* AuBi(010) surface (Fddd, No. 70), slab thickness = 9.1 Å: r²SCAN+SOC vacuum work function 4.4 eV
* Ba3Pd7In2, (100) thin film, ≈14-Å-thick layer, indices in the ordered crystal's lattice basis: r²SCAN (remark: doubtful: a label or description may not fit the structure that was computed) vacuum work function 3.3 eV